{"compound": "Mg3CdTe4", "space_group": "P-43m", "system": "interstitial K, an ordered alloy", "method": "HSE06", "shortest K–Mg separation, defect charge +1 [Å]": 3.08}